{"formula": "bond scission of adsorbed CH₃C(CH₂)(CH₃)NH₂ that gives CH₃C(CH)(CH₃)NH₂* and H* on tungsten (110)", "xc": "RPBE//rev-vdW-DF2", "remark": "not checked against measurements", "reaction energy for separately adsorbed reactants and products [eV]": -0.62}